Compound  System  Theory  Remark  Electronic energy of the fourth transition state relative to the separated reactants (2 H transfers) [kJ/mol]  Electronic energy of the product complex relative to the separated reactants [kJ/mol]
wet-etch step in which aqueous HF2⁻ breaks the Si-Ge bond of Si(OSiH3)(GeH3)2-GeH3 (cluster model for SiGe with native oxide on top)  1 M etchant, 3 more waters treated explicitly, associative channel  ωB97M-V/SMD//B3LYP-D4  this method missed its lab check  -12.3  -138.9